Calculated properties

When the recoil ejection of Ti from the surface of O-modified TiN(100) (22.4 O nm⁻² added to the bare surface) (Ti atom 2.15 Å below the topmost atom, with 5 Ti-O bonds to the surface, 14.77 eV recoil along the outward surface normal, 0.71 nm² cell, 0 K, single trajectory) is calculated with r2SCAN molecular dynamics, the upward displacement of the Ti atom at 68 fs is 3.52 angstrom, the upward displacement of the Ti atom at 87.58 fs is 4.06 angstrom, the upward displacement of the Ti atom at 108.37 fs is 4.54 angstrom and the upward displacement of the Ti atom at 130.83 fs is 5.03 angstrom.